Calculations on the recoil ejection of W from the surface of clean W(211) (surface-normal outward recoil of the topmost W (8 W-W bonds to the surface), lateral cell 0.98 nm², 0 K) with r2SCAN molecular dynamics (remark: not checked against measurements; the free atom's calculated spin isn't the real one's) yield an est. post-escape outward K.E. of W (recoil energy 10.59 eV) of 0.44 eV and an est. post-escape outward K.E. of W (recoil energy 13.75 eV) of 3.70 eV.